Q: What does DFT (r2SCAN) give for K3YSc2S6 (No. 12)?
A: The electron density of states mass is 1.7 m_e, the effective density of conduction states at 300 K is 5.6e+19 per cm³, the distance to the next conduction band is 0.24 eV, the hole mass is 0.82 m_e, the hole density of states mass is 1.6 m_e and the effective density of valence states at 300 K is 5.2e+19 per cm³.

Task: estimate the DFT (r2SCAN) result for Sc2Ge2O7 (No. 227).
Answer: electron density of states mass 7.1 m_e, effective density of conduction states at 300 K 4.7e+20 per cm³, distance to the next conduction band 0.00 eV, hole mass 2.3 m_e, hole density of states mass 11 m_e and effective density of valence states at 300 K 8.7e+20 per cm³

Q: What does DFT (r2SCAN) give for LaAg2PuO2Se2 (No. 99)?
A: The electron density of states mass is 3.2 m_e, the effective density of conduction states at 300 K is 1.4e+20 per cm³, the distance to the next conduction band of its spin is 0.06 eV, the hole density of states mass is 26 m_e, the effective density of valence states at 300 K is 3.3e+21 per cm³ and the distance to the next valence band of its spin is 0.00 eV.

Q: What does DFT (r2SCAN) give for K3Ba2OsO6 (No. 12)?
A: The electron density of states mass is 2.8 m_e, the effective density of conduction states at 300 K is 1.2e+20 per cm³, the distance to the next conduction band of its spin is 0.07 eV, the hole mass is 8.3 m_e, the hole density of states mass is 11 m_e and the effective density of valence states at 300 K is 9.6e+20 per cm³.